Formula, Symmetry, Case, Theory, Remark, Result
L12 Ni3Ge, -, r2SCAN structure, HSE06 + Boltzmann transport with a constant mean free path, the same calculation in r2SCAN missed its lab check; the mean Hall coefficient's sign depends on the scattering that is assumed, ordinary Hall coefficient for ω_cτ ≪ 1 at 295 K (R_H < 0 for electrons) 1.11 ×10⁻¹⁰ m³/C
Hf2Ga intermetallic, "I4/mcm, No. 140", r2SCAN structure, PBEsol + Boltzmann transport with a constant relaxation time, the same calculation in r2SCAN missed its lab check on Hall coefficients for a constant mean free path, "295 K ordinary Hall coeff. (low field, B along a, − for electrons, + for holes) 1.05 ×10⁻¹⁰ m³/C; low-field ordinary Hall coefficient R_H at 295 K for B ∥ c 5.96 ×10⁻¹⁰ m³/C; 295 K ordinary Hall coeff. (low field, avg. over directions, − for electrons, + for holes) 2.69 ×10⁻¹⁰ m³/C"